compound  symmetry  case  method  calculated bandgap [eV]
Cd4SSe3  R3m  +1% biaxial strain in the (0001) plane  TASK  2.0
monoclinic NaAlP₂Se₆  C2  -  DD-r2SCANH  3.4
rhombohedral Ta₂VCo₃  R3̄m  -  HSE12s  0.0
rhombohedral ZrNbC₂  R3m  -  r2SCAN  0.0